Simulation summary

- Ba2CdAs2 in Cmc21: HSE06 with spin-orbit coupling HSE06 Rashba coefficient α_R at the CBM 0.08 eV Å, Rashba parameter at the valence band maximum (HSE06) 0.10 eV Å, overall proportion of CBM spin polarization along one axis from HSE06 51 %, difference between the minimum direct gap and the fundamental gap (HSE06+SOC) 0.00 eV, overall weight of one spin axis in the VB-edge spin texture with the HSE06 hybrid functional 50 %, valley splitting at the valence band maximum (HSE06) 0.000 meV
- monoclinic TlCdAsTe₃ in Pc, no. 7: HSE06 with spin-orbit coupling HSE06 Rashba coefficient α_R at the CBM 1.10 eV Å, proportion of conduction band edge spin polarization along one axis, HSE06 hybrid functional 95 %, overall proportion of CBM spin polarization along one axis from HSE06 95 %, valley splitting at the valence band maximum (HSE06) 0.000 meV, difference between the minimum direct gap and the fundamental gap (HSE06+SOC) 0.12 eV
- chalcopyrite AgInSe2 in I-42d: HSE06 with spin-orbit coupling HSE06 Rashba coefficient α_R at the CBM 0.06 eV Å, Rashba parameter at the valence band maximum (HSE06) 0.29 eV Å, overall proportion of CBM spin polarization along one axis from HSE06 50 %, difference between the minimum direct gap and the fundamental gap (HSE06+SOC) 0.00 eV, overall weight of one spin axis in the VB-edge spin texture with the HSE06 hybrid functional 50 %, valley splitting at the valence band maximum (HSE06) 0.000 meV
- monoclinic AgHgGaTe₃ in Cc, no. 9: HSE06 with spin-orbit coupling HSE06 Rashba coefficient α_R at the CBM 0.21 eV Å, Rashba parameter at the valence band maximum (HSE06) 0.55 eV Å, overall proportion of CBM spin polarization along one axis from HSE06 88 %, difference between the minimum direct gap and the fundamental gap (HSE06+SOC) 0.00 eV, overall weight of one spin axis in the VB-edge spin texture with the HSE06 hybrid functional 93 %, valley splitting at the valence band maximum (HSE06) 0.000 meV
- CsHgI3 in Pmm2: HSE06 with spin-orbit coupling HSE06 Rashba coefficient α_R at the CBM 0.33 eV Å, proportion of conduction band edge spin polarization along one axis, HSE06 hybrid functional 94 %, overall proportion of CBM spin polarization along one axis from HSE06 94 %, valley splitting at the valence band maximum (HSE06) 0.000 meV, difference between the minimum direct gap and the fundamental gap (HSE06+SOC) 0.00 eV
- orthorhombic Cd₂IBr₃ in Pmn2₁, no. 31: HSE06 with spin-orbit coupling HSE06 Rashba coefficient α_R at the CBM 0.17 eV Å, proportion of conduction band edge spin polarization along one axis, HSE06 hybrid functional 70 %, overall proportion of CBM spin polarization along one axis from HSE06 70 %, valley splitting at the valence band maximum (HSE06) 0.000 meV, difference between the minimum direct gap and the fundamental gap (HSE06+SOC) 0.02 eV